Simulation summary

Task: estimate the r2SCAN+rVV10 result for one Fe atom on free-standing graphene with a 21.8° tilt boundary of pentagons and heptagons (remark: this method missed its lab check).
Answer: binding energy at the most stable site, relative to the free atom (positive = bound) 1.16 eV, energy of the transition state for crossing the sheet, with the free atom as zero 2.96 eV, energy at the most stable site relative to bulk Fe 3.73 eV, energy relative to bulk Fe at the transition state for passing through 7.85 eV, ΔE at the most stable site, relative to an adatom on the defect-free sheet -0.50 eV and energy of the penetration transition state referenced to the adatom on the pristine sheet 3.63 eV

Task: estimate the HSE06-D3(BJ) on r2SCAN+rVV10 geometries result for an isolated P atom on suspended monolayer h-BN with one N monovacancy (the relaxed defect's two sides differ, and one is called the upper) (remark: barely checked against measurements).
Answer: binding energy at the most stable site (relative to the free atom, positive if bound) 7.57 eV and energy relative to an adatom on the pristine sheet (at its deepest site) -7.40 eV

Task: estimate the RPBE on r2SCAN+rVV10 geometries result for single Sb atom on free-standing ML 1T-SnS2 with a top-bottom S vacancy pair at the shortest possible separation (remark: the same calculation in r2SCAN+rVV10 missed its lab check).
Answer: binding energy at the most stable site, relative to the free atom (positive = bound) 1.60 eV, energy of the transition state for crossing the sheet, with the free atom as zero 0.34 eV, ΔE at the most stable site, relative to an adatom on the defect-free sheet -1.14 eV and energy of the penetration transition state referenced to the adatom on the pristine sheet 0.81 eV

Q: What does rev-vdW-DF2 on r2SCAN+rVV10 geometries give for one Hf atom on suspended single-layer 1H-WSe2 containing one W vacancy (remark: the same calculation in r2SCAN+rVV10 missed its lab check)?
A: The binding energy at the most stable site, relative to the free atom (positive = bound) is 12.40 eV and the ΔE at the most stable site, relative to an adatom on the defect-free sheet is -10.75 eV.

Q: What does r2SCAN+rVV10 give for one Ni atom on suspended single-layer 1H-WSe2 containing one W vacancy (remark: this method missed its lab check)?
A: The binding energy at the most stable site, relative to the free atom (positive = bound) is 7.00 eV, the energy at the most stable site relative to bulk Ni is -2.15 eV and the ΔE at the most stable site, relative to an adatom on the defect-free sheet is -4.40 eV.

Q: What does HSE06+rVV10 on r2SCAN+rVV10 geometries give for one Bi atom on suspended single-layer 1H-MoSe2 containing one Mo vacancy (remark: the same calculation in r2SCAN+rVV10 missed its lab check)?
A: The binding energy at the most stable site, relative to the free atom (positive = bound) is 4.36 eV, the energy of the transition state for crossing the sheet, with the free atom as zero is -1.77 eV, the ΔE at the most stable site, relative to an adatom on the defect-free sheet is -3.97 eV and the energy of the penetration transition state referenced to the adatom on the pristine sheet is -1.38 eV.

Task: estimate the HSE06+rVV10 on r2SCAN+rVV10 geometries result for isolated Co atom on a suspended pristine 1T-HfSe2 monolayer (remark: the same calculation in r2SCAN+rVV10 missed its lab check).
Answer: binding energy at the most stable site, relative to the free atom (positive = bound) 2.62 eV and energy of the transition state for crossing the sheet, with the free atom as zero -0.63 eV

Q: What does r2SCAN+rVV10 give for single Sb atom on freestanding monolayer 1H-MoTe2 with an O_Te substitutional defect in the upper face (remark: this method missed its lab check)?
A: The binding energy at the most stable site, relative to the free atom (positive = bound) is 0.53 eV, the energy of the transition state for crossing the sheet, with the free atom as zero is 1.88 eV, the energy at the most stable site relative to bulk Sb is 2.26 eV, the energy relative to bulk Sb at the transition state for passing through is 4.67 eV, the ΔE at the most stable site, relative to an adatom on the defect-free sheet is -0.12 eV and the energy of the penetration transition state referenced to the adatom on the pristine sheet is 2.29 eV.

Task: estimate the HSE06+rVV10 on r2SCAN+rVV10 geometries result for one Ir atom on free-standing graphene with a six-atom hole (one ring) whose 6 rim atoms each carry one F (remark: the same calculation in r2SCAN+rVV10 missed its lab check; a lower state that displaces an atom of the sheet isn't counted).
Answer: binding energy at the most stable site, relative to the free atom (positive = bound) 1.82 eV and ΔE at the most stable site, relative to an adatom on the defect-free sheet -0.64 eV

Q: What does RPBE on r2SCAN+rVV10 geometries give for one Sn atom on free-standing graphene with a six-atom hole (one ring) whose 6 rim atoms each carry one H (remark: the same calculation in r2SCAN+rVV10 missed its lab check)?
A: The binding energy at the most stable site, relative to the free atom (positive = bound) is 0.74 eV, the energy of the transition state for crossing the sheet, with the free atom as zero is 1.01 eV, the ΔE at the most stable site, relative to an adatom on the defect-free sheet is -0.77 eV and the energy of the penetration transition state referenced to the adatom on the pristine sheet is 0.98 eV.

Task: estimate the RPBE on r2SCAN+rVV10 geometries result for single Cu atom on freestanding monolayer 1H-MoSe2 with an O_Se substitutional defect in the upper face (remark: the same calculation in r2SCAN+rVV10 missed its lab check).
Answer: binding energy at the most stable site, relative to the free atom (positive = bound) 0.67 eV and ΔE at the most stable site, relative to an adatom on the defect-free sheet 0.01 eV

Q: What does r2SCAN+rVV10 give for an Ni adatom on monolayer 1H-MoS2 (free-standing, one S vacancy in the upper face) under 4% biaxial tension (remark: this method missed its lab check)?
A: The binding energy at the most stable site, relative to the free atom (positive = bound) is 4.43 eV, the energy of the transition state for crossing the sheet, with the free atom as zero is -2.30 eV, the energy at the most stable site relative to bulk Ni is 0.42 eV, the energy relative to bulk Ni at the transition state for passing through is 2.55 eV, the ΔE at the most stable site, relative to an adatom on the defect-free sheet is -1.00 eV and the energy of the penetration transition state referenced to the adatom on the pristine sheet is 1.14 eV.

Q: What does r2SCAN+rVV10 give for one Ru atom on a free-standing 1H-WSe2 monolayer with a top-bottom Se vacancy pair at the closest possible separation (remark: this method missed its lab check)?
A: The binding energy at the most stable site, relative to the free atom (positive = bound) is 4.67 eV, the energy of the transition state for crossing the sheet, with the free atom as zero is -2.82 eV, the energy at the most stable site relative to bulk Ru is 2.00 eV, the energy relative to bulk Ru at the transition state for passing through is 3.86 eV, the ΔE at the most stable site, relative to an adatom on the defect-free sheet is -2.49 eV and the energy of the penetration transition state referenced to the adatom on the pristine sheet is -0.64 eV.

Q: What does r2SCAN+rVV10 give for one Mo atom on a free-standing 1H-WS2 monolayer with a top-bottom S vacancy pair at the closest possible separation (remark: this method missed its lab check)?
A: The binding energy at the most stable site, relative to the free atom (positive = bound) is 3.27 eV, the energy of the transition state for crossing the sheet, with the free atom as zero is 0.11 eV, the energy at the most stable site relative to bulk Mo is 2.72 eV, the energy relative to bulk Mo at the transition state for passing through is 6.10 eV, the ΔE at the most stable site, relative to an adatom on the defect-free sheet is -2.46 eV and the energy of the penetration transition state referenced to the adatom on the pristine sheet is 0.92 eV.

Q: What does RPBE on r2SCAN+rVV10 geometries give for one Y atom on free-standing graphene with a six-atom hole (one ring) whose 6 rim atoms are replaced by O (remark: the same calculation in r2SCAN+rVV10 missed its lab check)?
A: The binding energy at the most stable site, relative to the free atom (positive = bound) is 1.61 eV and the ΔE at the most stable site, relative to an adatom on the defect-free sheet is -0.66 eV.

Q: What does RPBE on rev-vdW-DF2 geometries give for lone palladium atom on a free-standing one-layer 1H-TaS2 membrane with one missing S atom in the top face (remark: the same calculation in r2SCAN+rVV10 missed its lab check)?
A: The binding energy at the most stable site, relative to the free atom (positive = bound) is 2.95 eV, the energy of the transition state for crossing the sheet, with the free atom as zero is -0.44 eV, the ΔE at the most stable site, relative to an adatom on the defect-free sheet is -0.65 eV and the energy of the penetration transition state referenced to the adatom on the pristine sheet is 1.86 eV.

Q: What does RPBE on rescaled r2SCAN geometries give for the interstitial-substitutional H-O pair, with O replacing Ir and displaced from the ideal lattice site, in Ir in No. 225 (108-site supercell, H–O distance 2.13 Å, no shared host neighbors, H coordinated by 2 Ir and O by 3 Ir) (remark: not checked against measurements; may include binding to the vacancy beside O)?
A: The E_b (positive if bound) is 0.694 eV.

Task: estimate the HSE06+rVV10 on r2SCAN+rVV10 geometries result for single Rh atom on freestanding monolayer 1H-WS2 with an O_S substitutional defect in the upper face (remark: the same calculation in r2SCAN+rVV10 missed its lab check).
Answer: binding energy at the most stable site, relative to the free atom (positive = bound) 2.38 eV, energy of the transition state for crossing the sheet, with the free atom as zero 2.31 eV, ΔE at the most stable site, relative to an adatom on the defect-free sheet 0.00 eV and energy of the penetration transition state referenced to the adatom on the pristine sheet 4.70 eV

Q: What does PBEsol on rescaled r2SCAN geometries give for a pair of substitutional Cl and F atoms on the Cu sublattice of Cu in No. 225 (supercell, N_sites = 108) (remark: the same calculation in r2SCAN missed its lab check on indium's pairs in Cu and Ag; the two sharing one site, which wasn't tried, may be lower)?
A: The binding energy E_b in the most energetically favorable arrangement identified (positive values indicate attraction) is 0.718 eV.

Q: What does r2SCAN+rVV10 give for lone rhodium atom on a free-standing one-layer h-BN membrane with a 21.8° pentagon/heptagon tilt grain boundary of the B-B bonded type (remark: this method missed its lab check)?
A: The binding energy at the most stable site, relative to the free atom (positive = bound) is 2.35 eV, the energy of the transition state for crossing the sheet, with the free atom as zero is 0.85 eV, the energy at the most stable site relative to bulk Rh is 3.43 eV, the energy relative to bulk Rh at the transition state for passing through is 6.64 eV, the ΔE at the most stable site, relative to an adatom on the defect-free sheet is -1.35 eV and the energy of the penetration transition state referenced to the adatom on the pristine sheet is 1.86 eV.

Q: What does r2SCAN+rVV10 give for one Ga atom on a free-standing 1H-MoS2 monolayer with an S tetravacancy, two adjacent sites vacant in both the top and bottom faces (remark: this method missed its lab check)?
A: The binding energy at the most stable site, relative to the free atom (positive = bound) is 2.79 eV, the energy of the transition state for crossing the sheet, with the free atom as zero is -1.62 eV, the energy at the most stable site relative to bulk Ga is 0.24 eV, the energy relative to bulk Ga at the transition state for passing through is 1.41 eV, the ΔE at the most stable site, relative to an adatom on the defect-free sheet is -1.37 eV and the energy of the penetration transition state referenced to the adatom on the pristine sheet is -0.20 eV.

Q: What does RPBE on r2SCAN+rVV10 geometries give for single K atom on freestanding monolayer 1H-WSe2 with an O_Se substitutional defect in the upper face (remark: the same calculation in r2SCAN+rVV10 missed its lab check)?
A: The binding energy at the most stable site, relative to the free atom (positive = bound) is 0.93 eV, the energy of the transition state for crossing the sheet, with the free atom as zero is 7.31 eV, the ΔE at the most stable site, relative to an adatom on the defect-free sheet is -0.47 eV and the energy of the penetration transition state referenced to the adatom on the pristine sheet is 7.77 eV.

Task: estimate the r2SCAN+rVV10 on rev-vdW-DF2 geometries result for one Pt atom on a free-standing 1H-TaS2 monolayer with a top-bottom S vacancy pair at the closest possible separation (remark: this method missed its lab check; noisy, as this method makes the sheet falsely magnetic).
Answer: binding energy at the most stable site, relative to the free atom (positive = bound) 7.37 eV, energy of the transition state for crossing the sheet, with the free atom as zero -6.35 eV, ΔE at the most stable site, relative to an adatom on the defect-free sheet -3.63 eV and energy of the penetration transition state referenced to the adatom on the pristine sheet -2.61 eV

Q: What does r2SCAN+rVV10 give for one In atom on free-standing monolayer 1T-PtS2 with two S vacancies, one in each face and as close as they can be (remark: this method missed its lab check; the empty opening is metastable)?
A: The binding energy at the most stable site, relative to the free atom (positive = bound) is 3.17 eV, the energy of the transition state for crossing the sheet, with the free atom as zero is -1.74 eV, the energy at the most stable site relative to bulk In is -0.52 eV, the energy relative to bulk In at the transition state for passing through is 0.90 eV, the ΔE at the most stable site, relative to an adatom on the defect-free sheet is -1.15 eV and the energy of the penetration transition state referenced to the adatom on the pristine sheet is 0.28 eV.

Task: estimate the HSE06+rVV10 on r2SCAN+rVV10 geometries result for one Mo atom on free-standing monolayer h-BN with a six-atom hole (one ring) (remark: the same calculation in r2SCAN+rVV10 missed its lab check).
Answer: binding energy at the most stable site, relative to the free atom (positive = bound) 5.56 eV and ΔE at the most stable site, relative to an adatom on the defect-free sheet -5.33 eV

Task: estimate the RPBE on r2SCAN+rVV10 geometries result for single Sn atom on freestanding monolayer 1H-WSe2 with an O_Se substitutional defect in the upper face (remark: the same calculation in r2SCAN+rVV10 missed its lab check).
Answer: binding energy at the most stable site, relative to the free atom (positive = bound) 0.39 eV, energy of the transition state for crossing the sheet, with the free atom as zero 4.83 eV, ΔE at the most stable site, relative to an adatom on the defect-free sheet 0.07 eV and energy of the penetration transition state referenced to the adatom on the pristine sheet 5.29 eV

Q: What does HSE06+rVV10 on r2SCAN+rVV10 geometries give for one Cs atom on free-standing monolayer 1H-MoS2 with a 21.8° tilt boundary of pentagons and heptagons, with Mo-Mo bonds (remark: the same calculation in r2SCAN+rVV10 missed its lab check)?
A: The binding energy at the most stable site, relative to the free atom (positive = bound) is 3.78 eV, the energy of the transition state for crossing the sheet, with the free atom as zero is 3.22 eV, the ΔE at the most stable site, relative to an adatom on the defect-free sheet is -1.60 eV and the energy of the penetration transition state referenced to the adatom on the pristine sheet is 5.40 eV.

Q: What does HSE06+rVV10 on r2SCAN+rVV10 geometries give for lone nickel atom on a free-standing one-layer 1H-MoSe2 membrane with one missing Se atom in the top face (remark: the same calculation in r2SCAN+rVV10 missed its lab check)?
A: The binding energy at the most stable site, relative to the free atom (positive = bound) is 3.62 eV, the energy of the transition state for crossing the sheet, with the free atom as zero is -0.91 eV, the ΔE at the most stable site, relative to an adatom on the defect-free sheet is -1.65 eV and the energy of the penetration transition state referenced to the adatom on the pristine sheet is 1.07 eV.

Task: estimate the HSE06+rVV10 on r2SCAN+rVV10 geometries result for one Cr atom on free-standing monolayer InSe with one Se vacancy in the upper face (remark: the same calculation in r2SCAN+rVV10 missed its lab check).
Answer: binding energy at the most stable site, relative to the free atom (positive = bound) 2.18 eV, energy of the transition state for crossing the sheet, with the free atom as zero -1.15 eV, ΔE at the most stable site, relative to an adatom on the defect-free sheet -0.92 eV and energy of the penetration transition state referenced to the adatom on the pristine sheet 0.10 eV

Task: estimate the RPBE on r2SCAN+rVV10 geometries result for W adatom on free-standing 1H-MoSe2 monolayer with a MoSe_6 vacancy, one Mo removed with all six nearest Se (remark: the same calculation in r2SCAN+rVV10 missed its lab check; the empty opening is metastable).
Answer: binding energy at the most stable site, relative to the free atom (positive = bound) 8.51 eV, energy of the transition state for crossing the sheet, with the free atom as zero -7.54 eV, ΔE at the most stable site, relative to an adatom on the defect-free sheet -7.53 eV and energy of the penetration transition state referenced to the adatom on the pristine sheet -6.56 eV

Q: What does RPBE on r2SCAN+rVV10 geometries give for one Pd atom on a free-standing graphene membrane with a N-substituted one-ring nanopore (6 C atoms missing, 6 rim atoms replaced by N) (remark: the same calculation in r2SCAN+rVV10 missed its lab check)?
A: The binding energy at the most stable site, relative to the free atom (positive = bound) is 2.58 eV and the ΔE at the most stable site, relative to an adatom on the defect-free sheet is -1.93 eV.

Q: What does HSE06+rVV10 on r2SCAN+rVV10 geometries give for single Ru atom on S-deficient freestanding monolayer 1T-PtS2, one S atom removed from the top surface (remark: the same calculation in r2SCAN+rVV10 missed its lab check)?
A: The binding energy at the most stable site, relative to the free atom (positive = bound) is 4.73 eV, the energy of the transition state for crossing the sheet, with the free atom as zero is -2.08 eV, the ΔE at the most stable site, relative to an adatom on the defect-free sheet is -2.07 eV and the energy of the penetration transition state referenced to the adatom on the pristine sheet is 0.58 eV.